We ran PBEsol on rescaled r2SCAN geometries on a freestanding (100) thin film (t = 0.63 nm) of Mo [Im-3m, cubic] (4 atomic planes, ordered array of 10.1 Cl adatoms per nm² on the upper surface, at 300 K, current flow in the [011] direction) (remark: not checked against measurements; the adsorbed atoms are so close that they probably repel and overlap; for the clean film: functionals differ widely on its moments) and found that its G_bal/G_bal,clean along the same crystal direction is 0.560. When the gas-phase reaction B(SiH3)3 → B(SiH3)2 + SiH3 is calculated with r2SCAN-D4//PBE0-D3(BJ) (remark: not checked against measurements), the bond dissociation energy at 298 K (as an enthalpy) is 318.0 kJ mol⁻¹. When an N atom (in BCl2H5HfN3; bonded to H, B and Hf; donating an H bond to N) of the adsorbed product of the step Hf-N-H* + BCl3 → Hf-N-BCl2* + HCl (earlier: HfCl4 binds at N-H and loses Cl as HCl, then NH3 replaces the grafted group's Cl with NH2, releasing HCl (three times)) on (0001) surface of β-Si3N4 with NH2 and NH coverages of 6.0 and 6.0 nm⁻² (areal coverage of 0.67 per square nanometer) is calculated with r2SCAN on r2SCAN+rVV10 geometries (remark: the product may have lower forms), the ground-state Bader charge of N is -1.74 e, the Bader charge of N with the core hole (hole charge included) is -1.46 e and the increase in the adsorbate's Bader electron population with the core hole (an overestimate of the charge transfer) is 0.22. We ran LAK on r2SCAN geometries on a Zn atom (bonded to 4 O; 2.45 Å from the defect) at interstitial H (charge +1; as a hydroxyl; nearest metals Zn at 2.4 Å, Zn at 2.5 Å, Zn at 2.5 Å, Zn at 2.6 Å and Ga at 2.8 Å) in amorphous In-Ga-Zn oxide (In:Ga:Zn = 1:3:6) (remark: such values missed their lab check; a learned potential made the glass) and found that its ⁶⁷Zn NQCC (C_Q) is 20.7 MHz. When EtCOOH adsorbed on α-cristobalite SiO2(101) with 2.4 OSiMe3 and 2.4 OH per nm² (molecular adsorption, coverage 0.61 nm⁻²) is calculated with r2SCAN+rVV10 (remark: not checked against measurements; distant slab atoms move, so it may depend on the cell's size; one of several forms of this termination; at best metastable, as a reacted form is lower in r2SCAN+rVV10), the adsorbate binding energy E_b (more negative = stronger binding) is -0.86 eV. When the gas-phase ion-pair formation e⁻ + CoFCl → CoCl⁺ + F⁻ + e⁻ is calculated with PBE0-D3(BJ)//ωB97X-D3(BJ) (remark: not checked against measurements), the 0 K thermochemical threshold energy is 10.39 eV. When the aq. reaction forming Si(OH)4 plus Al(OH)3(H2O) from H2O plus Si(OH)3(OAl(OH)2(H2O)) (1 M undissociated species in pure water, implicit solvent only) is calculated with r2SCAN-D4/SMD//B3LYP-D4 (remark: checked against only a few measurements), the free energy of reaction ΔG_r (T = 25 °C) is 17.6 kJ mol⁻¹. We ran LDA on polar orthorhombic (Pca21) HfO2 ((101) film at -2% biaxial strain, uniform polarization reversal with the polar and spacer layers swapping roles) (remark: the same calculation in r2SCAN+rVV10 missed its lab check; real films switch at far lower fields) and found that its intrinsic coercive field from the maximum slope of the switching path, forward is 14.5 MV/cm and its backward-switching intrinsic E_c, from the steepest gradient of the energy–polarization path is 14.5 MV/cm. When thermal ALD of TiAl on Al-terminated γ-TiAl(110) from TiCpCl3, then Al(CH3)3, then H2 (doses: 10 Pa for 2 s then 100 Pa for 10 s then 100 Pa for 10 s, with 5 s purges) is calculated with a mean-field microkinetic model on rev-vdW-DF2 (worse than guessing on published processes) (remark: this model missed its lab check; the model has no sink for the precursor's carbon, so any that stays limits growth; saturation is unsure, as dense layers rebuild the surface; no growth of TiAl, with solid TiC favoured; that may be false, as this functional puts deposition too far uphill), the net per-cycle Al growth at 100 °C is 0.00 atoms/nm², the net per-cycle Ti growth at 100 °C is 0.00 atoms/nm², the net per-cycle Al growth at 200 °C is 0.00 atoms/nm² and the net per-cycle Ti growth at 200 °C is 0.00 atoms/nm². We ran r2SCAN on an O atom (bonded to 2 In, 1 Ga and 1 Zn at 1.82 to 2.50 Å) in amorphous In-Ga-Zn oxide (In:Ga:Zn = 3:1:2) (defect-free, quenched sample 7) (remark: such values missed their lab check; a learned potential made the glass) and found that its ¹⁷O quadrupole coupling C_Q (eQV_zz/h) is -3.08 MHz and its quadrupolar asymmetry parameter η_Q is 0.61. When an Al-vacancy complex in Si (charge -1, spin 1, about D3d symmetry, nucleus: Al with 6 Si at 2.74 to 2.76 Å, part of the defect, 2.74 Å from the atom with the most spin) is calculated with DD-PBE0 on HSE06 geometries (remark: the ground state is unsure; the isotropic part lacks core polarization), the isotropic component of the aluminum-27 hyperfine interaction is -50.6 MHz and the ²⁷Al anisotropic hyperfine constant b (A∥ = a + 2b) is 0.53 MHz. When an In atom (bonded to 5 O at 2.08 to 2.29 Å) in InGaZnO4 (amorphous) (defect-free, melt-quenched sample 1) is calculated with r2SCAN (remark: such values missed their lab check, which had only other elements; a learned potential made the glass), the ¹¹⁵In NMR quadrupolar coupling parameter C_Q is 266 MHz and the quadrupolar asymmetry parameter η_Q is 0.35.